According to PBE+D3(BJ), a two-dimensional crystal of PtO2 (bilayer, 180° twist, O on top of O) has an electron affinity of 5.39 eV.